Calculated properties

Sn2BiNbO6 [R3], +3% uniaxial strain along [11-20] | DFT-HSE06 | calculated minimum direct band gap: 3.262 eV | hole effective mass m_h* harmonically averaged over directions: 0.595 m₀
CdZn₇Se₈ [No. 156] | DFT-HSE06 | calculated minimum direct band gap: 1.977 eV